{"formula": "initially bare anatase TiO2(101), after adsorbing 5.2 HF per nm²", "case": "1.16 nm² cell", "xc": "r2SCAN+rVV10", "remark": "from a provisional projection", "mean ICOHP of the intact back bonds to Ti before the modification (surface O bonded to 1 H of the added atoms) [eV]": -5.92, "mean ICOHP of the intact back bonds to Ti after the modification (surface O bonded to 1 H of the added atoms) [eV]": -3.72}